First-principles data

| compound | space group | case | functional | remark | result |
|---|---|---|---|---|---|
| GaAg2Au2 | P4/mbm, No. 127 | -3% uniaxial strain along [110] | DFT (PBEsol) | - | optical constant n at 589 nm 1.020; extinction coefficient at 193 nm 1.443 |
| PbGe2SSe2 | Imm2 | at 6 GPa | WC | doubtful | optical constant n at 589 nm 5.628 |
| TaMoN | P4/nmm | - | r2SCAN meta-GGA | - | optical constant n at 589 nm 3.622; optical constant n at 193 nm 1.584 |
| rutile-type ruthenia | - | +6.75% shear strain between [100] and [001] | DFT (PBEsol) | - | optical constant n at 589 nm 0.802; optical constant n at 193 nm 2.217 |